Calculated properties

GaPO2S2 (C2); r²SCAN; static dielectric constant ε0 6.5